1. LaCrSb3 in Pbcm: r2SCAN+rVV10 formation energy -0.7 eV atom⁻¹